Formula & Symmetry & Theory & Volume [Å³/atom] \\
\hline
YGeBr₂Cl₃ & P2₁/m & r2SCAN+D4 & 29.5 \\
AlCrGe & Fdd2 & r²SCAN & 14.7 \\
SnTi₂PbO₆ & R3̄ & r2SCAN+rVV10 & 15.4 \\
Os₂SmSi₂ & I4/mmm & r²SCAN & 17.1 \\